DFT results

- reaction Ti(N(CH3)2)2Cl2* → Ti(N(CH3)2)Cl2* + N(CH3)2* on Si-terminated C54-TiSi2(111) precovered with 7.3 CH3 per nm², lateral cell area: 1.36 nm²: rev-vdW-DF2 (remark: this method missed its lab check on clean surfaces' barriers; the layer has a lower arrangement that the search missed; the surface itself rearranges; counts from the reactant's rearranged layer; the top may be too high, as its layer is in a higher form than the reactant's; may include a further rebuilding of the surface; a lower path, on which other bonds change too, may exist; it binds differently on the clean surface) ΔETS relative to the clean surface (gas-phase reference for both) 4.25 eV
- elementary reaction SiCl4* → SiCl3* + Cl* on Si-terminated WSi2(112) (tetragonal phase) at a preadsorbed Si coverage of 14.5 nm⁻², lateral cell area: 1.24 nm²: RPBE//rev-vdW-DF2 (remark: the search may have missed a lower arrangement of the layer; the saddle is mainly another motion than the bond's breaking; the clean surface's value is doubtful; it binds differently on the clean surface) ΔETS relative to the clean surface (gas-phase reference for both) -0.08 eV
- the reaction TaCl5* → TaCl4* + Cl* on Al-terminated Al3Ta(110) precovered with 7.2 Cl per nm², 1.4 nm² cell: rev-vdW-DF2 (remark: this method missed its lab check on clean surfaces' barriers; the barrier may be far too high, as the path may not begin at the reactant's lowest pose; the surface itself rearranges; counts from the reactant's rearranged layer; may include a further rebuilding of the surface; DFT didn't follow the whole path; it binds differently on the clean surface) ΔETS relative to the clean surface (gas-phase reference for both) 2.56 eV
- elementary step *H2O → *OH + *H on Ir(111) in the presence of 1.9 adsorbed MeCp per nm², lateral cell area: 1.61 nm²: rev-vdW-DF2 (remark: this method missed its lab check on clean surfaces' barriers; it binds differently on the clean surface; the clean surface's cell may differ in width) ΔETS relative to the clean surface (gas-phase reference for both) 0.01 eV
- reaction RhCp(CO)2* → Rh(CO)2* + (Cp)* on Rh(111) precovered with 5.7 CO per nm², lateral cell area: 1.57 nm²: RPBE//rev-vdW-DF2 (remark: DFT didn't follow the whole path; the clean surface's value is doubtful) ΔETS relative to the clean surface (gas-phase reference for both) 0.60 eV
- the reaction Ru(C2H5)Cp(CO)2* → Ru(C2H5)(CO)2* + (Cp)* on Ru(0001) precovered with 5.0 O per nm², 1.59 nm² cell: RPBE//rev-vdW-DF2 (remark: the barrier may be too high, as the path starts above the reactants' lowest state; DFT didn't follow the whole path; the clean surface's value is doubtful) ΔETS relative to the clean surface (gas-phase reference for both) 1.14 eV
- decomposition of surface-bound HCHO to surface-bound HCO and H on Mo(110) with 10.7 coadsorbed F atoms per nm², lateral cell area: 1.12 nm²: r2SCAN+rVV10//rev-vdW-DF2 (remark: the same calculation in rev-vdW-DF2 missed its lab check on clean surfaces' barriers; the layer has a lower arrangement that the search missed; the layer rearranges into a higher form than its reference, and a lower one may exist) ΔETS relative to the clean surface (gas-phase reference for both) 0.40 eV
- reaction PtCl2(CO)2* + H* → PtCl(CO)2* + HCl* on Si-terminated PtSi(011) (axes b < a < c) precovered with 2.5 H per nm², lateral cell area: 1.58 nm²: RPBE//rev-vdW-DF2 (remark: the barrier may be too high, as the path starts above the reactants' lowest state; the clean surface's value is doubtful) ΔETS relative to the clean surface (gas-phase reference for both) 0.24 eV